DFT results

Calculations on BiSbSTe2 (space group R3m, #160) with DFT-LDA (remark: without LO-TO splitting) yield a maximum zone-center phonon frequency (no LO-TO splitting) of 206 cm⁻¹. Calculations on Ba3SrCo4O12 (space group Pm, #6) (without spin polarization) with r2SCAN meta-GGA (remark: doubtful) yield a density of electronic states g(E) within roughly 0.4 eV on either side of the Fermi level of 0.704 states/eV per atom. With DFT (PBEsol), we obtain for Sn2Si3C4Ge (space group R3m, #160) ((0001) biaxial strain, ε_∥ = +1%, ε_⊥ = 0) a mean NN distance of 2.002 Å, a distance from germanium to the closest atom in its first coordination shell of 2.271 Å and a largest Ge–ligand distance in the first coordination shell of 2.271 Å. With PET-MAD-S 1.6 (machine-learned potential), we obtain for Ni2AsBi (space group P-6m2, #187) ((0001) biaxial strain, ε = -1.5%) a strain energy E_s of 2.915 meV/atom and an average in-plane normal stress (+ tensile, − compressive) of -1.691 GPa. With rev-vdW-DF2, we obtain for Mo3SSe5 (space group P3m1, #156) a volumetric mass density of 6.690 g/cc, a mean NN distance of 2.528 Å, a lattice parameter a of 3.273 Å, a length of lattice vector c of 19.13 Å and an average distance from the Mo site to its 6 nearest neighbors of 2.536 Å. With MS2, we obtain for CuAlAsBr (space group I212121, #24) ((001) biaxial strain, ε = -0.8%) a computed minimum direct band gap of 1.541 eV. With DFT (PBEsol), we obtain for a sheet of Bi4Sb2S9 a mean NN distance of 2.713 Å, a geometric thickness (center to center of the outermost atoms) of 6.627 Å, a lattice parameter a of 3.945 Å, a b-axis length of 20.54 Å and a mean distance between the S site and its first-shell neighbors of 2.812 Å. With PET-OMat-S (machine-learned potential), we obtain for PtSiCSn (space group P3m1) a volume per atom of 16.8 Å3/atom. Calculations on BeMg3Hg3S7 (space group R3m) (+1% biaxial strain in the (0001) plane) with PET-OMAD-S (machine-learned potential) yield a volume per atom of 22.7 Å3/atom. With DFT (PBEsol), we obtain for HgZnSe2 (space group R3m, #160) a frequency of the lowest Γ-point optical mode (negative values denote imaginary frequencies) of 29.23 cm⁻¹. Calculations on BaZnCO3F2 (space group P63/m, #176) ((10-10) biaxial strain, ε = -3%) with DFT (PBEsol) yield a m_e* of 0.54 m_0. With PET-OMAD-S+D3(BJ) (machine-learned potential), we obtain for PbSi5C6 (space group P3m1, #156) a frequency of the lowest Γ-point optical mode (negative values denote imaginary frequencies) of 63.14 cm⁻¹. Calculations on AlVC2 (space group P63mc, #186) with optB88-vdW yield a volume per atom of 11.8 Å3/atom. Calculations on B3 magnesium monosulfide (-0.75% [111] uniaxial strain) with SevenNet-0+D3(BJ) (machine-learned potential) yield a strain energy E_s of 0.304 meV/atom and a stress along the uniaxial loading direction (positive for tension) of -0.584 GPa. Calculations on a 2D sheet of HfZrS2Se2 (both in-plane lattice constants changed by +0.75%) with DFT (PBEsol) yield an ionization energy of 5.95 eV. With DFT (PBEsol), we obtain for Li2TaSbO6 (space group R3, #146) (remark: doubtful) a hole effective mass m_h* harmonically averaged over directions of 2.323 m_0.